Simulation summary

At the r2SCAN level, CaIr2Ga2 (P4/nmm) shows a shear modulus μ of 35.3 GPa, a Young's modulus of elasticity of 97.4 GPa, a negative ratio of transverse to axial strain of 0.38, a calculated density of 10.3 g/cm³, a B of 132 GPa and a universal anisotropy index (5G_V/GR + KV/KR − 6) of 0.17.
At the r2SCAN level, V₂Mn₁₂P₇ (P6̄, hexagonal) shows a shear modulus μ of 88.3 GPa, a Young's modulus of elasticity of 217 GPa, a negative ratio of transverse to axial strain of 0.23, a calculated density of 6.17 g/cm³, a B of 131 GPa and a universal anisotropy index (5G_V/GR + KV/KR − 6) of 0.11.
According to r2SCAN, half-Heusler ZrNiBi has a shear modulus μ of 43.8 GPa, a Young's modulus of elasticity of 116 GPa, a negative ratio of transverse to axial strain of 0.33, a calculated density of 9.81 g/cm³, a B of 115 GPa and a universal anisotropy index (5G_V/GR + KV/KR − 6) of 0.56.
At the r²SCAN+rVV10 level, C₁₁H₁₁N₃O₄ (P1̄, triclinic) shows a shear modulus μ of 8.7 GPa, a Young's modulus of elasticity of 22.3 GPa, a negative ratio of transverse to axial strain of 0.29, a calculated density of 1.65 g/cm³, a B of 15.8 GPa and a universal anisotropy index (5G_V/GR + KV/KR − 6) of 5.6.
According to r2SCAN, Ti₅NbPd₄ (P4/mmm, tetragonal) has a shear modulus μ of 34.1 GPa, a Young's modulus of elasticity of 94.9 GPa, a negative ratio of transverse to axial strain of 0.39, a calculated density of 7.84 g/cm³, a B of 149 GPa and a universal anisotropy index (5G_V/GR + KV/KR − 6) of 5.5.
As measured, SrSn (CrB type, Cmcm) has a density of 5.02 g/cm³ (X-ray diffraction). At the r2SCAN level, SrSn (Pnma, orthorhombic) shows a shear modulus μ of 24.5 GPa, a Young's modulus of elasticity of 59.9 GPa, a negative ratio of transverse to axial strain of 0.22, a calculated density of 4.92 g/cm³, a B of 35.8 GPa and a universal anisotropy index (5G_V/GR + KV/KR − 6) of 0.14.
According to r2SCAN, MgAu₅Zn₄ (P4/mmm, tetragonal) has a shear modulus μ of 27.0 GPa, a Young's modulus of elasticity of 75.6 GPa, a negative ratio of transverse to axial strain of 0.40, a calculated density of 13.2 g/cm³, a B of 124 GPa and a universal anisotropy index (5G_V/GR + KV/KR − 6) of 5.2.
According to r²SCAN+U, MoP3O9 (Cc) has a shear modulus μ of 35.1 GPa, a Young's modulus of elasticity of 86.0 GPa, a negative ratio of transverse to axial strain of 0.23, a calculated density of 3.19 g/cm³, a B of 51.0 GPa and a universal anisotropy index (5G_V/GR + KV/KR − 6) of 0.72.